DFT results

formula, space group, system, theory, Cu vacancy migration barrier along the lowest-energy path (HSE06) [eV]
Cu3VS4, "P-43m, cubic", "ion: Cu, by: vacancy, directions: 1", "HSE06 (on a learned potential's structures, which DFT didn't relax again where its forces were small, with any size correction from that potential's own relaxations, and in HSE06's lattice)", 0.94